DFT results

the pyrite-type plumbic oxide(110) surface (5.7 Å film) was studied in HSE12s, where its calculated E$_{g}$ (direct) equals 1.080 eV.

the InAl$_{5}$As$_{6}$(100) surface (C2, no. 5) (18.3 Å film) was studied in r2SCAN+D4, where its calculated E$_{g}$ (direct) equals 1.327 eV.